Computed values

## (001) TiGeO4 surface (P2_1/c, #14), 7.4 Å film
DFT (r2SCAN) results
electron affinity: 4.64 eV

## Y2Ni3Cu (P63/mmc)
DFT-LDA results
calculated band gap: 0.00 eV

## ordered W0.25Mo0.75S0.25Se1.75 (Pm, #6), neutral missing molybdenum atom (V_Mo) (site 3 of 3), 24-atom cell
r2SCAN+rVV10 results
mean outward NN displacement Δr around the defect: 0.015 Å
maximum change in position of a host atom: 0.535 Å

## Sr2MgPd4Sb3 (P-4m2, #115)
HISS results
remark: doubtful: the cell is unstable against strain in DFT
arithmetic mean of the Voigt and Reuss shear moduli: 23.76 GPa
Young's modulus (Voigt–Reuss–Hill average): 64.85 GPa
elastic stiffness constant C11: 131.4 GPa
elastic stiffness constant C12: 32.16 GPa
elastic stiffness constant C13: 71.81 GPa
elastic stiffness constant C33: 105.8 GPa

## Sn3ZnO4 (Amm2, #38), 2D form, 1 layer
DFT-LDA results
electron effective mass m*: 0.64 m_e

## ScMnGe (P4/nmm)
DFT (PBEsol) results
unit-cell parameter a: 3.786 Å
lattice parameter c: 6.719 Å
density: 5.948 g/cm3
average nearest-neighbor distance: 2.567 Å
min. internuclear distance: 2.475 Å

## InAlPAs (Cm), neutral In-on-Al antisite (next to 1 As and 3 P), 36-atom cell
DFT (r2SCAN) results
mean outward NN displacement Δr around the defect: 0.147 Å
maximum change in position of a host atom: 0.148 Å

## (10-11) Ag2Cu3 surface (R-3m, #166), 7.0 Å film
r2SCAN+D4 results
remark: doubtful
density of states within about 0.2 eV of the Fermi energy: 0.292 states/eV per atom

## Y3Zr3TaN8 (R-3m, #166), neutral yttrium self-interstitial (Y_i), 60-atom cell, from the pure elements
SevenNet-l3i5 (machine-learned potential) results
E_form: -2.97 eV

## ordered Sn0.125Ge0.25Si0.625 (P3m1, #156), phosphorus at the silicon position (P_Si) (site 4 of 10), 1 in 30
MACE-MPA-0 (machine-learned potential) results
ΔE_sub: 0.11 eV

## (110) TiMoC surface (I4_1md, #109), 7.5 Å film
DFT (r2SCAN) results
density of states within about 0.2 eV of the Fermi energy: 0.577 states/eV per atom

## MoVS4, As substituting for S (next to 2 Mo and 1 V) in a sheet, 1 in 24
DFT (r2SCAN) results
unit-cell parameter a: 3.185 Å
lattice parameter b: 5.520 Å
vertical height h between the lowest and highest atoms: 3.348 Å
average bond length at the dopant site (3 nearest neighbors): 2.579 Å
per-atom area change ΔA/A0: -0.338 %